DFT results

Al2GeSiO7 [Cc], neutral O vacancy (site 3 of 7), 44-atom cell by HSE06 hybrid DFT => theoretical max. energy gap near E_F 4.611 eV, theoretical energy gap between occupied and unoccupied states 4.611 eV
zincblende InSb, point defect Rh_In, 1/16 substitution by r2SCAN meta-GGA => theoretical energy gap between occupied and unoccupied states 0.000 eV
La3Pt4Ge2 [C2/m] by MACE-MPA-0 (machine-learned potential) => shear modulus (VRH average) 19.07 GPa, Hill-averaged Young's modulus 53.00 GPa, polycrystalline Poisson's ratio ν (Hill average) 0.390, longitudinal sound velocity v_l (polycrystalline) 3.125 km s⁻¹, S-wave velocity of the polycrystalline material 1.328 km s⁻¹, Debye characteristic temperature from elastic data 157.4 K
Si2Se [Cmcm] by HSEsol => theoretical lowest direct band-gap energy E_dir 0.437 eV